Simulation summary

| Crystal | Symmetry | System | Functional | Result |
|---|---|---|---|---|
| Y2SSe2 | P-6m2 | - | HSE06@PBE | calculated smallest direct gap 2.650 eV |
| zirconium titanium nitride (ZrTi2N3) | P-3m1 | -0.75% uniaxial strain parallel to [0001] | LAK | density of states within about 0.2 eV of the Fermi level 0.357 states/eV per atom |